Simulation summary

According to DFT-PBE, a two-dimensional crystal of ordered Hf0.5Ti0.5SiTe4 has a conduction band minimum below the vacuum level of 4.08 eV.
According to DFT (LDA), the (11-20) surface of Zn2SeTe (space group P3m1) (10.3 Å film) has a conduction band minimum below the vacuum level of 3.97 eV.
According to TPSS, the (001) surface of galena (PbS) (space group Fm-3m) (11.8 Å film) has a conduction band minimum below the vacuum level of 3.09 eV. As measured, PbS (Fm-3m) has an electron affinity of 4.6 eV (300 K).
At the DFT-PBEsol level, a sheet of Mo2Se3Te shows a conduction band minimum below the vacuum level of 3.71 eV.
At the AM05 level, a WZ AlAs(10-10) slab (thickness t = 10.4 Å) shows a conduction band minimum below the vacuum level of 3.63 eV. Experimentally, AlAs (zincblende, F-43m) has an electron affinity of 3.5 eV (298 K).
According to rSCAN, a two-dimensional crystal of MoS2 has a conduction band minimum below the vacuum level of 4.19 eV.
According to DFT (LDA), an In2GaSb3(0 1 0) slab (space group Imm2) (thickness t = 13.5 Å) has a conduction band minimum below the vacuum level of 4.41 eV.
According to HSE06@PBE, an ordered Ge0.5Si0.5O2(0 1 0) slab (space group Cmmm) (thickness t = 12.3 Å) has a conduction band minimum below the vacuum level of 5.08 eV.
At the DFT (LDA) level, the (110) surface of zinc-blende SiGe (space group F-43m) (5.9 Å film, hydrogen-capped) shows a conduction band minimum below the vacuum level of 3.37 eV.
At the DFT-r2SCAN level, a two-dimensional crystal of HfSSe shows a conduction band minimum below the vacuum level of 5.08 eV.
At the DFT-PBE level, an ordered Sn0.5Ge0.5O2(0 1 0) slab (space group Cmmm) (thickness t = 9.8 Å) shows a conduction band minimum below the vacuum level of 6.17 eV.
At the DFT (LDA) level, a two-dimensional crystal of Zn2PI (space group R3m) (thickness of 3 layers) (remark: doubtful) shows a conduction band minimum below the vacuum level of 3.84 eV.